Calculations on Ta4Nb5Pt2 (C2/m, monoclinic) with DFT-r2SCAN yield a density of states at the Fermi level with spin-orbit coupling of 0.67 per eV per atom and an atomization energy per atom with SOC of 6.85 eV atom⁻¹.
Calculations on La6CTe5 (C2/m) with r²SCAN+rVV10 yield a density of states at the Fermi level with spin-orbit coupling of 0.57 per eV per atom.
With DFT-r2SCAN, we obtain for Y2MgSn (P4/mmm, tetragonal) a density of states at the Fermi level with spin-orbit coupling of 0.56 per eV per atom.
With DFT-r2SCAN, we obtain for CaPb3 (Pm-3m, cubic) a density of states at the Fermi level with spin-orbit coupling of 0.28 per eV per atom.
Calculations on HfNiRhZn (F-43m, cubic) with DFT-r2SCAN yield a density of states at the Fermi level with spin-orbit coupling of 0.67 per eV per atom and an atomization energy per atom with SOC of 4.93 eV atom⁻¹.
With DFT-r2SCAN, we obtain for La5Ni2Au5 (C2/m) a density of states at the Fermi level with spin-orbit coupling of 0.64 per eV per atom.
Calculations on Sr3AuZn (Pmmn, orthorhombic) with DFT-r2SCAN yield a density of states at the Fermi level with spin-orbit coupling of 0.77 per eV per atom.
With r²SCAN+rVV10, we obtain for BaTaP (P4/nmm) a density of states at the Fermi level with spin-orbit coupling of 0.32 per eV per atom.
Calculations on RuPdPt14 (P4/mmm) with DFT-r2SCAN yield a density of states at the Fermi level with spin-orbit coupling of 1.39 per eV per atom.
Calculations on Co8Rh2Pt (C2/m) with DFT-r2SCAN yield a density of states at the Fermi level with spin-orbit coupling of 0.79 per eV per atom and an atomization energy per atom with SOC of 4.80 eV atom⁻¹.
Calculations on Cs2CdZnSb2 (Ibam, orthorhombic) with r²SCAN+rVV10 yield a density of states at the Fermi level with spin-orbit coupling of 0.08 per eV per atom.
With DFT-r2SCAN, we obtain for LaY3Pt2 (Pmc21) a density of states at the Fermi level with spin-orbit coupling of 0.86 per eV per atom and an atomization energy per atom with SOC of 5.36 eV atom⁻¹.
Calculations on HfNb2Al2 (P4/mbm, tetragonal) with DFT-r2SCAN yield a density of states at the Fermi level with spin-orbit coupling of 0.56 per eV per atom and an atomization energy per atom with SOC of 5.56 eV atom⁻¹.
Calculations on Mg3BiN (C2/m, monoclinic) with DFT-r2SCAN yield a density of states at the Fermi level with spin-orbit coupling of 0.20 per eV per atom.
Calculations on La7C2Bi3 (Cmmm) with r²SCAN+rVV10 yield a density of states at the Fermi level with spin-orbit coupling of 0.60 per eV per atom.
With DFT-r2SCAN, we obtain for TiTaMn (Imma, orthorhombic) a density of states at the Fermi level with spin-orbit coupling of 0.56 per eV per atom and an atomization energy per atom with SOC of 5.10 eV atom⁻¹.
With DFT-r2SCAN, we obtain for NbW (Cmmm, orthorhombic) a density of states at the Fermi level with spin-orbit coupling of 0.60 per eV per atom and an atomization energy per atom with SOC of 7.01 eV atom⁻¹.
With DFT-r2SCAN, we obtain for Mg6Ir3Zn (C2/m, monoclinic) a density of states at the Fermi level with spin-orbit coupling of 0.38 per eV per atom and an atomization energy per atom with SOC of 3.39 eV atom⁻¹.
With r²SCAN+rVV10, we obtain for Ag8AuTe6 (R-3) a density of states at the Fermi level with spin-orbit coupling of 0.37 per eV per atom.
With r²SCAN+rVV10, we obtain for Ca6YTe8 (Fm-3m, cubic) a density of states at the Fermi level with spin-orbit coupling of 0.28 per eV per atom.
With r²SCAN+rVV10, we obtain for K2Np2PuSe6 (C2/m) a density of states at the Fermi level with spin-orbit coupling of 0.24 per eV per atom.
With DFT-r2SCAN, we obtain for Pt2AgZn2 (P4/mbm, tetragonal) a density of states at the Fermi level with spin-orbit coupling of 0.26 per eV per atom.
Calculations on Y5SiTe4 (I4/m, tetragonal) with r²SCAN+rVV10 yield a density of states at the Fermi level with spin-orbit coupling of 0.48 per eV per atom.
With DFT-r2SCAN, we obtain for CaAuInAl (Cmc21, orthorhombic) a density of states at the Fermi level with spin-orbit coupling of 0.28 per eV per atom.
Calculations on Ag3PtBr2Cl6 (C2/m) with r²SCAN+rVV10 yield a density of states at the Fermi level with spin-orbit coupling of 0.58 per eV per atom.
Calculations on Sc2Ni2Sn (Cmmm) with DFT-r2SCAN yield a density of states at the Fermi level with spin-orbit coupling of 0.60 per eV per atom.
Calculations on MnIrO4 (Cmmm, orthorhombic) with r²SCAN+U yield a density of states at the Fermi level with spin-orbit coupling of 0.24 per eV per atom.
With DFT-r2SCAN, we obtain for Au5Zn (C2/m, monoclinic) a density of states at the Fermi level with spin-orbit coupling of 0.28 per eV per atom.
With DFT-r2SCAN, we obtain for Sc3CoAl3Sn2 (P-62m, hexagonal) a density of states at the Fermi level with spin-orbit coupling of 0.33 per eV per atom.
Calculations on CaPtAuAl5 (Imm2, orthorhombic) with DFT-r2SCAN yield a density of states at the Fermi level with spin-orbit coupling of 0.24 per eV per atom.
With DFT-r2SCAN, we obtain for Sc2RhPt3Si4 (P-4m2, tetragonal) a density of states at the Fermi level with spin-orbit coupling of 0.39 per eV per atom and an atomization energy per atom with SOC of 5.79 eV atom⁻¹.
Calculations on Li2YSbO (P4/mmm) with DFT-r2SCAN yield a density of states at the Fermi level with spin-orbit coupling of 0.009 per eV per atom.